{"compound": "amorphous InGaZnO4 of low density (5.53 g/cm³)", "system": "In atom (bonded to 5 O; 3.20 Å from the defect) at interstitial H (charge -1; as H on metal; nearest metals Ga at 1.6 Å, Zn at 2.0 Å, Ga at 2.6 Å, Zn at 3.1 Å and In at 3.2 Å)", "method": "r2SCAN", "remark": "not checked against measurements; a learned potential made the glass; usually not the lowest form at this charge; without the cell's charged background, about 0.2 eV higher per unit of positive charge; with the core hole its sign may differ", "initial-state In 1s binding-energy shift (relative to its element's mean in the defect-free film) [eV]": -0.21, "initial-state In 1s binding-energy shift (relative to the same atom without the defect) [eV]": 0.04}
{"compound": "amorphous phase of In-Ga-Zn-O with 2:2:1 cation stoichiometry", "system": "In atom (bonded to 6 O; 3.36 Å from the defect) at interstitial H (charge -1; as H on metal; nearest metals Zn at 1.8 Å, In at 1.8 Å, Ga at 2.5 Å, Ga at 3.1 Å and In at 3.2 Å)", "method": "r2SCAN", "remark": "not checked against measurements; a learned potential made the glass; usually not the lowest form at this charge; without the cell's charged background, about 0.2 eV higher per unit of positive charge; with the core hole its sign may differ", "initial-state In 1s binding-energy shift (relative to its element's mean in the defect-free film) [eV]": -0.01, "initial-state In 1s binding-energy shift (relative to the same atom without the defect) [eV]": 0.01}
{"compound": "amorphous phase of In-Ga-Zn-O with 2:1:1 cation stoichiometry", "system": "In atom (bonded to 5 O; 3.89 Å from the defect) at an O vacancy holding two H (charge +2; as one H on metal and a hydroxyl; the missing O was bonded to 1 In, 1 Ga and 2 Zn; nearest metals In at 1.8 Å, Zn at 2.0 Å, Zn at 2.2 Å, Ga at 2.4 Å and Zn at 3.6 Å)", "method": "r2SCAN", "remark": "not checked against measurements; a learned potential made the glass; without the cell's charged background, about 0.2 eV higher per unit of positive charge; with the core hole its sign may differ", "initial-state In 1s binding-energy shift (relative to its element's mean in the defect-free film) [eV]": 0.30, "initial-state In 1s binding-energy shift (relative to the same atom without the defect) [eV]": 0.20}
{"compound": "amorphous phase of In-Ga-Zn-O with 3:1:1 cation stoichiometry", "system": "In atom (with a share of the trapped electrons; neighbours O at 2.01, 2.15, 2.17 and 2.36 Å; nearest metal Ga at 2.63 Å; 1.63 Å from the defect) at an O vacancy holding one H (charge -1; as H on metal; the missing O was bonded to 2 In and 2 Zn; nearest metals Ga at 1.6 Å, In at 1.6 Å, Zn at 2.1 Å, Ga at 3.2 Å and Zn at 3.4 Å)", "method": "r2SCAN", "remark": "not checked against measurements; a learned potential made the glass; it may ionize in a larger cell; metals trap two of the electrons, and in HSE06 such forms are almost never as stable as charge +1; without the cell's charged background, about 0.2 eV higher per unit of positive charge; with the core hole its sign may differ", "initial-state In 1s binding-energy shift (relative to its element's mean in the defect-free film) [eV]": -0.33, "initial-state In 1s binding-energy shift (relative to the same atom without the defect) [eV]": -0.30}